DFT results

| formula | space group | system | theory | remark | relaxation energy (charge -2, from the geometry of charge -3) [eV] | Huang Rhys factor (charge -2, from the geometry of charge -3) | effective phonon energy (charge -2, along the -2/-3 configuration coordinate) [meV] | relaxation energy (charge -3, from the geometry of charge -2) [eV] | Huang Rhys factor (charge -3, from the geometry of charge -2) | effective phonon energy (charge -3, along the -2/-3 configuration coordinate) [meV] |
|---|---|---|---|---|---|---|---|---|---|---|
| ordered Hf0.5Zr0.5O2 | #7 | Ta(Hf) center, net spin 1 μB at charge -2 and 0 μB at charge -3 | DFT-HSE06 | one charge is never the lowest (negative U); such values missed their lab check | 1.13 | 41 | 23 | 1.12 | 54 | 17 |